Calculated properties

We ran r²SCAN+rVV10 on NiAsTe (space group Pmn2<sub>1</sub>) (same cell size and shape as NiAsSe) and found that its density of states within about 0.2 eV of the Fermi energy is 0.450 states/eV per atom.
When gadolinium orthovanadate (space group P4/nbm) is calculated with PBEsol+U, the magnetization M is 1.2 μB/atom.
We ran r²SCAN+D3(BJ)-ATM+SOC on LaAg<sub>4</sub>Zn<sub>2</sub> (space group I4/mmm) (same cell size and shape as LaAg<sub>4</sub>Al<sub>2</sub>) and found that its calculated energy band gap is 0.0 eV.
When AuRhF<sub>4</sub> (space group Cmmm) is calculated with SevenNet-l3i5+D3(BJ) (machine-learned potential) (remark: doubtful: it relaxed to a cell whose proportions differ from the given one's by over 8%), the formation energy is -1.0 eV atom⁻¹.
When Cu<sub>4</sub>SnAs<sub>10</sub> (space group R3m) is calculated with HSE12s+SOC, the calculated smallest valence-to-conduction band gap at the same k-point is 0.867 eV.
When Ca<sub>2</sub>Pt<sub>3</sub>Ag (space group R-3m) is calculated with PET-OMAD-S (machine-learned potential), the stiffness matrix element C44 is 41.29 GPa, the Poisson's ratio (Hill) is 0.312, the longitudinal sound velocity v<sub>l</sub> (polycrystalline) is 4.117 km/s, the shear sound speed (polycrystalline) is 2.154 km/s and the elastic-constant Debye temperature T<sub>D</sub> is 269.8 K.
When Sr<sub>2</sub>Pt<sub>2</sub>Sn (space group Immm) is calculated with PBEsol, the formation energy is -0.8 eV atom⁻¹.
We ran PBEsol on ScTaP<sub>2</sub> (space group P4/mmm) and found that its stiffness matrix element C13 is 36.30 GPa, its stiffness matrix element C33 is 393.7 GPa, its stiffness matrix element C44 is 53.66 GPa, its direction-averaged Drude plasma frequency is 6.377 eV, its ω<sub>p</sub> (basal plane) is 6.226 eV and its ω<sub>p</sub> ∥ c is 6.667 eV.
When ordered Mg<sub>0.5</sub>Cd<sub>0.5</sub>O (space group R3m) is calculated with evGW@r²SCAN, the calculated smallest valence-to-conduction band gap at the same k-point is 2.743 eV.
When InAl<sub>3</sub>AsSb<sub>3</sub> (space group Cm) (under biaxial strain of +3% in the (001) plane) is calculated with TASK, the calculated energy band gap is 1.2 eV.
When CaAg<sub>3</sub>Si<sub>2</sub> (space group Cmmm) is calculated with PET-OMAD-S (machine-learned potential), the formation energy is -0.2 eV atom⁻¹.
When cubic perovskite BaMoO3 (space group Pm-3m) (-3% uniaxial strain along [111], other dimensions held) is calculated with SG4 (remark: without LO-TO splitting), the highest optical phonon frequency at Γ is 612 cm⁻¹.